B2 RhY (110), 19.1 Å thick film | rev-vdW-DF2 | calculated band gap: 0.0 eV
Co3InSnS2 (R-3m), Sb substituting for Sn, 1 in 4 | DFT-LDA (remark: doubtful: the moment doesn't fit the electron count, so bands are partly filled on this k-mesh) | net spin moment of the cell: 0.791 μB | largest spin moment on one atom: 0.077 μB
tetragonal SnSiO$_4$ (P-42$_1$m), neutral Sn-on-Si antisite defect (Sn$_{Si}$), 24-atom host supercell | DFT-LDA | calculated widest gap near the Fermi level: 2.512 eV | calculated gap between filled and empty levels: 2.512 eV
hexagonal nickel(II) telluride (11-20), 9.9 Å thick film | DFT (PBEsol) | mean distance to the nearest neighbour: 2.526 Å | distance between the film's outermost nuclei: 8.012 Å | shortest distance between two atoms: 2.477 Å
trigonal CdMgTe$_2$ (11-20) (P3m1), 9.1 Å thick film | DFT (PBE) | electron affinity: 3.4 eV
SiO2 (P1), neutral O vacancy (site 6 of 8), 24-atom cell, Si-rich | PET-OMAD-S+D3(BJ) (machine-learned potential) | formation energy: 1.1 eV
trigonal GeSi$_4$C$_4$Sn (P3m1) | r2SCAN meta-GGA | density of states within about 0.4 eV of the Fermi level: 0.126 states/eV per atom
LiBSiO4 (I-4), neutral Si vacancy, 35-atom cell, from the pure elements | PW91 (remark: doubtful: it includes the strain energy of another functional's geometry) | formation energy: 13.8 eV